CaFeMg$_{14}$O$_{16}$ (space group P4/mmm, #123) / HSE / calculated bandgap energy: 3.68 eV
RhSc$_3$Zn$_2$ (space group Cmmm, #65) / r²SCAN / calculated bandgap energy: 0.00 eV
Ag6TaF12 (space group R-3) / HSE / calculated bandgap energy: 0.00 eV
Cs$_2$F$_6$NaSb (space group R$\bar{3}$m, #166) / HSE / calculated bandgap energy: 5.33 eV
Ba2Cu7(AsO4)6 (space group P-1) / HSE / calculated bandgap energy: 3.62 eV
ClRbSe$_2$Th (space group P2$_1$/m, #11) / HSE / calculated bandgap energy: 3.25 eV
AsDyS (space group Pnma, #62) / HSE (remark: 4f levels left out) / calculated bandgap energy: 0.00 eV
AlB$_4$Mo (space group Immm, #71) / r²SCAN / calculated bandgap energy: 0.00 eV